Computed values

Mo (space group Im-3m), Si-Cl pair (Si on Mo's site and Cl on Mo's site), 108-site supercell, 3.25 Å apart, on lattice sites 3.15 Å apart, sharing 2 host neighbours / r2SCAN / shortest Cl-Mo distance 2.49 Å / displacement of Cl off the lattice site 0.47 Å